Computed values

As2 Ga2 Sr1 (P2/m) was studied in r2SCAN meta-GGA, where its hydrogenic donor binding energy equals 6.6 meV, its a_B* of a hydrogen-like donor equals 61.4 Å and its static dielectric constant for point-charge screening equals 17.4.
ThGeO4 (I41/a) was studied in r2SCAN meta-GGA, where its hydrogenic donor binding energy equals 39.6 meV, its a_B* of a hydrogen-like donor equals 9.7 Å and its static dielectric constant for point-charge screening equals 18.7.
ordered Mg0.75Zn0.25S (P-43m) was studied in r2SCAN meta-GGA, where its hydrogenic donor binding energy equals 88.4 meV, its a_B* of a hydrogen-like donor equals 12.0 Å and its static dielectric constant for point-charge screening equals 6.8.
Al1 Li1 Mg1 Se3 (Cm) was studied in r2SCAN meta-GGA, where its hydrogenic donor binding energy equals 91.3 meV, its a_B* of a hydrogen-like donor equals 11.4 Å and its static dielectric constant for point-charge screening equals 6.9.
Within r²SCAN+rVV10, B1 barium monosulfide is found to have a hydrogenic donor binding energy of 60.8 meV, an a_B* of a hydrogen-like donor of 9.5 Å and a static dielectric constant for point-charge screening of 12.6.
Within r2SCAN meta-GGA, CuPt-ordered GaAlAs2 (R3m) is found to have a hydrogenic donor binding energy of 9.3 meV, an a_B* of a hydrogen-like donor of 65.5 Å and a static dielectric constant for point-charge screening of 11.8.
Within r2SCAN meta-GGA, SrLaCuS3 (Pnma) is found to have a hydrogenic donor binding energy of 103.3 meV, an a_B* of a hydrogen-like donor of 4.56 Å and a static dielectric constant for point-charge screening of 15.6.
Within r2SCAN meta-GGA, bismuth metasilicate (Cmc21) is found to have a hydrogenic donor binding energy of 12.5 meV, an a_B* of a hydrogen-like donor of 18.2 Å and a static dielectric constant for point-charge screening of 32.1.